compound & symmetry & system & functional & remark & result \\
\hline
Y$_{2}$CuAu intermetallic & Fm$\bar{3}$m & - & HSE06 & - & average DOS within approximately ±0.2 eV of the Fermi level 0.430 states/eV per atom; Fermi velocity averaged over the Fermi surface 5.606 10⁵ m/s \\
VPt intermetallic & P4/mmm & biaxial ε$_{∥}$ = -2%, (001) plane & WC & - & average DOS within approximately ±0.2 eV of the Fermi level 0.671 states/eV per atom; Fermi velocity averaged over the Fermi surface 4.883 10⁵ m/s; strain energy per atom 20.09 meV atom⁻¹; average of the two in-plane principal stresses (tension taken as positive) -12.10 GPa \\
LaCuGa$_{6}$ intermetallic & P4/mmm & keeping the LaAgGa$_{6}$ lattice & HSE03 & - & average DOS within approximately ±0.2 eV of the Fermi level 0.197 states/eV per atom \\
TiZr$_{5}$ intermetallic & C2/m & - & r2SCAN-L & - & average DOS within approximately ±0.2 eV of the Fermi level 1.801 states/eV per atom \\
LaFe$_{2}$SiP & I4mm & - & vdW-DF-cx & - & average DOS within approximately ±0.2 eV of the Fermi level 0.575 states/eV per atom \\
MgYScPt$_{2}$ intermetallic & I$\bar{4}$m2 & - & revTPSS & - & average DOS within approximately ±0.2 eV of the Fermi level 0.708 states/eV per atom \\
LaZn$_{2}$Al$_{2}$ intermetallic & I4/mmm & - & r2SCAN & - & average DOS within approximately ±0.2 eV of the Fermi level 0.286 states/eV per atom; ħω_p (directional average) 4.848 eV; in-plane Drude plasma frequency 5.246 eV; intraband plasma energy for polarisation parallel to the c axis 3.932 eV; mean ρ$_{0}$ × λ over crystal directions 16.95 10⁻¹⁶ Ω m²; bulk resistivity × MFP, basal plane 15.27 10⁻¹⁶ Ω m² \\
MgHfZrAg intermetallic & P4mm & - & HSE06 & - & average DOS within approximately ±0.2 eV of the Fermi level 0.252 states/eV per atom; Fermi velocity averaged over the Fermi surface 6.528 10⁵ m/s \\
V6AgNi & Pm-3 & - & PBEsol & - & average DOS within approximately ±0.2 eV of the Fermi level 1.517 states/eV per atom; modulus of rigidity (Hill average) 83.99 GPa; VRH-averaged elastic modulus E 221.2 GPa; stiffness matrix element C11 358.2 GPa; stiffness matrix element C12 122.7 GPa; stiffness matrix element C44 66.79 GPa \\
Al$_{4}$N$_{3}$As & Pmm2 & - & LDA & - & average DOS within approximately ±0.2 eV of the Fermi level 0.099 states/eV per atom \\
Cu$_{5}$In intermetallic & C2/m & - & mTASK & - & average DOS within approximately ±0.2 eV of the Fermi level 0.272 states/eV per atom \\
TiIrRhSn & I-4m2 & - & LDA+SOC & doubtful: the average over energy may be far from the value at the Fermi level itself, and can even change the other way & average DOS within approximately ±0.2 eV of the Fermi level 0.525 states/eV per atom \\
MoCu2Ni & P4/mmm & on the lattice of MoRu2Ni & LDA & - & average DOS within approximately ±0.2 eV of the Fermi level 1.594 states/eV per atom; Fermi velocity averaged over the Fermi surface 1.952 10⁵ m/s; spin polarization P close to the Fermi level -13.10 %; largest atomic spin magnetic moment 0.880 μB \\
iridium dioxide & P4$_{2}$/mnm & +2.25% [100]/[001] shear strain & SCAN+rVV10 & - & average DOS within approximately ±0.2 eV of the Fermi level 0.471 states/eV per atom; strain energy per atom 1.862 meV atom⁻¹; stress in shear 2.685 GPa \\
scandium indium bismuth oxide (ScInBiO$_{2}$) & I4mm & - & rMS-RPBEl & - & average DOS within approximately ±0.2 eV of the Fermi level 0.220 states/eV per atom \\
Fr$_{2}$WOCl$_{5}$ & I4mm & - & r2SCAN+SOC & - & average DOS within approximately ±0.2 eV of the Fermi level 0.526 states/eV per atom \\